First-principles data

Compound; System; Theory; Remark; log₁₀ of the uptake selectivity ratio, TiN(100) over Al₂O₃, at 250 °C
bare TiN(100) against amorphous Al₂O₃ terminated by 7.2 OH per nm²; "initial uptake of MoO2Cl2 after the inhibitor butyltrihydroxysilane (100 Pa; a layer with a one-molecule gap in each cell wherever it stays), precursor partial pressure 10 Pa"; transition-state theory on r²SCAN+rVV10 (no better than guessing on published processes); "this method missed its lab check on sticking probabilities; first steps on ideal surfaces, not a film's selectivity; one patch of a glass that a learned potential made; the slab has a lower form; this approach missed its lab check on selectivity; uptake on Al2O3 may be too high; uptake on TiN(100) is rough"; -0.7